Ti$_{2}$HfZr$_{3}$Ge$_{2}$P (space group Amm2) | optB86b-vdW (remark: doubtful: it includes the strain energy of another functional's geometry) | mixing energy relative to Zr$_{3}$Ti$_{3}$Ge$_{2}$P and Zr$_{3}$Hf$_{3}$Ge$_{2}$P in the P$\bar{6}$2m structure 7.662 meV atom⁻¹